Computed values

## As2 Cd1 Pb1 (space group P-4m2)
vdW-DF2 results
C13: 27.40 GPa
C33: 43.02 GPa
C44: 18.30 GPa
ν_VRH: 0.326
longitudinal wave speed cL in a polycrystal: 2.984 km s⁻¹
aggregate shear-wave velocity VS: 1.515 km s⁻¹

## Mg2 P1 Rb2 Sb1 (space group P4mm)
PBEsol results
C13: 13.42 GPa
C33: 32.85 GPa
C44: 11.51 GPa
ν_VRH: 0.223
longitudinal wave speed cL in a polycrystal: 3.638 km s⁻¹
aggregate shear-wave velocity VS: 2.173 km s⁻¹

## Ca1 Ga1 In1 Te4 (space group I-4)
PBEsol results
C13: 19.79 GPa
C33: 20.10 GPa
C44: 11.99 GPa
ν_VRH: 0.304
longitudinal wave speed cL in a polycrystal: 2.631 km s⁻¹
aggregate shear-wave velocity VS: 1.396 km s⁻¹

## N1 S1 Y1 Zn1 (space group R-3m)
HSE06+D3(BJ) results
C13: 27.45 GPa
C33: 81.30 GPa
C44: 8.51 GPa
ν_VRH: 0.354

## Au3 Rb1 Te2 (space group P-3m1)
LDA results
remark: doubtful: it relaxed to a cell whose proportions differ from the given one's by over 8%
C13: 18.96 GPa
C33: 15.83 GPa
C44: 19.92 GPa
ν_VRH: 0.292
longitudinal wave speed cL in a polycrystal: 1.926 km s⁻¹
aggregate shear-wave velocity VS: 1.044 km s⁻¹

## Ag3 Ni2 Rh1 (space group P4/mmm)
PBEsol results
C13: 143.4 GPa
C33: 199.7 GPa
C44: 83.16 GPa
max. atomic spin moment ms: 0.511 μ_B
ν_VRH: 0.348
longitudinal wave speed cL in a polycrystal: 4.770 km s⁻¹

## Al2 Pt1 W1 (space group P4/mmm)
PBEsol results
C13: 178.9 GPa
C33: 269.0 GPa
C44: 125.4 GPa
directionally averaged bare plasma frequency: 6.441 eV
intraband plasma frequency ωp (E ∥ ab): 6.090 eV
intraband plasma frequency ωp (E ∥ c): 7.091 eV

## RbIn2ClBr2 (space group I4/mmm)
PBEsol results
C13: 7.25 GPa
C33: 41.56 GPa
C44: 2.24 GPa
ν_VRH: 0.352

## Cl3 Ge1 Na1 (space group R3c)
PBEsol results
C13: 4.43 GPa
C33: 9.58 GPa
C44: 5.77 GPa
ν_VRH: 0.259
longitudinal wave speed cL in a polycrystal: 2.351 km s⁻¹
aggregate shear-wave velocity VS: 1.341 km s⁻¹

## Br2 Ca1 Hg1 (space group R-3m)
LDA results
C13: 10.97 GPa
C33: 23.14 GPa
C44: 6.57 GPa
ν_VRH: 0.292
longitudinal wave speed cL in a polycrystal: 2.264 km s⁻¹
aggregate shear-wave velocity VS: 1.227 km s⁻¹

## Bi1 I2 O2 Y1 (space group P4mm)
rVV10 results
C13: 17.02 GPa
C33: 34.58 GPa
C44: 12.73 GPa
ν_VRH: 0.255

## Au2 Ca1 In1 (space group P4/mmm)
PBEsol results
C13: 65.56 GPa
C33: 100.2 GPa
C44: 27.98 GPa
directionally averaged bare plasma frequency: 7.191 eV
intraband plasma frequency ωp (E ∥ ab): 6.624 eV
intraband plasma frequency ωp (E ∥ c): 8.208 eV

## Ni2 O7 Pb1 Sn2 (space group I4/mmm)
PBEsol results
remark: not the ground state
C13: 93.59 GPa
C33: 256.8 GPa
C44: 53.91 GPa
max. atomic spin moment ms: 1.474 μ_B
ν_VRH: 0.316
longitudinal wave speed cL in a polycrystal: 5.638 km s⁻¹

## P1 Sc2 Se1 (space group R-3m)
PBEsol results
C13: 62.90 GPa
C33: 158.8 GPa
C44: 79.26 GPa
directionally averaged bare plasma frequency: 4.574 eV
intraband plasma frequency ωp (E ∥ ab): 4.964 eV
intraband plasma frequency ωp (E ∥ c): 3.673 eV

## Pb3HfTi2O9 (space group P4mm)
PBEsol results
C13: 91.57 GPa
C33: 95.06 GPa
C44: 13.98 GPa
ν_VRH: 0.363
longitudinal wave speed cL in a polycrystal: 4.212 km s⁻¹
aggregate shear-wave velocity VS: 1.954 km s⁻¹

## Pt2 Sc1 Zn1 (space group I4/mmm)
PBEsol results
C13: 146.7 GPa
C33: 250.5 GPa
C44: 87.85 GPa
directionally averaged bare plasma frequency: 5.422 eV
intraband plasma frequency ωp (E ∥ ab): 3.555 eV
intraband plasma frequency ωp (E ∥ c): 7.932 eV

## Cd1 La1 Y1 Zn1 (space group P4mm)
N12 results
C13: 46.28 GPa
C33: 69.76 GPa
C44: 33.29 GPa
ν_VRH: 0.315
longitudinal wave speed cL in a polycrystal: 3.550 km s⁻¹
aggregate shear-wave velocity VS: 1.845 km s⁻¹

## Nb1 W3 (space group P4/mmm)
HISS results
C13: 192.1 GPa
C33: 528.8 GPa
C44: 109.6 GPa
ν_VRH: 0.314
longitudinal wave speed cL in a polycrystal: 5.372 km s⁻¹
aggregate shear-wave velocity VS: 2.797 km s⁻¹

## Ag1 Sc1 Se2 (space group P-42_1m)
PBEsol results
C13: 56.25 GPa
C33: 87.69 GPa
C44: 39.17 GPa
ν_VRH: 0.300
longitudinal wave speed cL in a polycrystal: 4.217 km s⁻¹
aggregate shear-wave velocity VS: 2.255 km s⁻¹

## Ir1 La1 Pt1 (space group P-6m2)
PBEsol results
C13: 66.93 GPa
C33: 148.0 GPa
C44: 32.22 GPa
directionally averaged bare plasma frequency: 1.668 eV
intraband plasma frequency ωp (E ∥ ab): 1.673 eV
intraband plasma frequency ωp (E ∥ c): 1.658 eV

## Mn1 Ni5 (space group P-6m2)
PBEsol results
C13: 142.0 GPa
C33: 418.7 GPa
C44: 74.87 GPa
max. atomic spin moment ms: 0.668 μ_B
ν_VRH: 0.323
longitudinal wave speed cL in a polycrystal: 6.278 km s⁻¹

## NaIrS2 (space group R-3m)
PBEsol results
C13: 43.44 GPa
C33: 74.45 GPa
C44: 26.49 GPa
ν_VRH: 0.281
longitudinal wave speed cL in a polycrystal: 4.367 km s⁻¹
aggregate shear-wave velocity VS: 2.409 km s⁻¹

## Rb2AuF (space group R-3m)
PBEsol results
C13: 15.14 GPa
C33: 34.88 GPa
C44: 13.69 GPa
ν_VRH: 0.313
longitudinal wave speed cL in a polycrystal: 2.277 km s⁻¹
aggregate shear-wave velocity VS: 1.188 km s⁻¹

## Al6 As2 P3 Sb1 (space group P-4m2)
PBEsol results
C13: 56.90 GPa
C33: 110.2 GPa
C44: 50.72 GPa
ν_VRH: 0.275
HV (empirical estimate): 6.022 GPa
longitudinal wave speed cL in a polycrystal: 6.301 km s⁻¹

## Co3 Fe2 Sn1 (space group P-3m1)
HSEsol results
C13: 106.5 GPa
C33: 337.3 GPa
C44: 96.96 GPa
max. atomic spin moment ms: 3.340 μ_B
ν_VRH: 0.265
longitudinal wave speed cL in a polycrystal: 6.018 km s⁻¹

## Au1 K5 O2 Te1 (space group P4/mmm)
PBEsol results
C13: 14.79 GPa
C33: 59.73 GPa
C44: 7.89 GPa
ν_VRH: 0.294
longitudinal wave speed cL in a polycrystal: 3.409 km s⁻¹
aggregate shear-wave velocity VS: 1.841 km s⁻¹

## YCu2Al (space group R-3m)
PBEsol results
C13: 70.56 GPa
C33: 65.26 GPa
C44: 50.28 GPa
directionally averaged bare plasma frequency: 4.983 eV
intraband plasma frequency ωp (E ∥ ab): 5.522 eV
intraband plasma frequency ωp (E ∥ c): 3.674 eV

## Au1 O2 Y1 (space group R-3m)
PBEsol results
C13: 100.5 GPa
C33: 290.8 GPa
C44: 8.88 GPa
ν_VRH: 0.394

## CdGaAsS (space group R3m)
LDA results
C13: 45.28 GPa
C33: 133.5 GPa
C44: 24.87 GPa
ν_VRH: 0.317
longitudinal wave speed cL in a polycrystal: 4.648 km s⁻¹
aggregate shear-wave velocity VS: 2.407 km s⁻¹

## barium metatantalate (space group P-31m)
PBEsol results
C13: 52.09 GPa
C33: 93.26 GPa
C44: 30.84 GPa
ν_VRH: 0.324
longitudinal wave speed cL in a polycrystal: 4.539 km s⁻¹
aggregate shear-wave velocity VS: 2.317 km s⁻¹

## As2 Bi1 Gd3 (space group P-3m1)
PBEsol results
C13: 54.06 GPa
C33: 106.0 GPa
C44: 60.26 GPa
max. atomic spin moment ms: 6.980 μ_B
ν_VRH: 0.261
longitudinal wave speed cL in a polycrystal: 3.754 km s⁻¹

## Mg1 S5 Se1 Zn5 (space group P3m1)
PBEsol results
C13: 43.83 GPa
C33: 130.6 GPa
C44: 23.76 GPa
ν_VRH: 0.321
longitudinal wave speed cL in a polycrystal: 5.241 km s⁻¹
aggregate shear-wave velocity VS: 2.691 km s⁻¹